Simulation summary

When the reaction O-Ru(C5H5)* + O3 → O-Ru(C5H5O3)* (oxidant's insertion; following O-H* + RuCp2 → O-Ru(C5H5)* + CpH; the grafted Ru is bonded to one O and one OH of the surface) on α-cristobalite SiO2(101) with 4.9 single Si-OH groups per nm² (slab model with a 1.63 nm² lateral cell) is calculated with HSE06-D3(BJ)//r²SCAN+rVV10 (remark: not checked against measurements; a barrierless path may exist; a spin crossing wasn't calculated; its electronic state is in doubt; one determinant describes ozone poorly), the apparent barrier referenced to separated reactants is -0.05 eV and the energy barrier of the reverse step is 1.39 eV.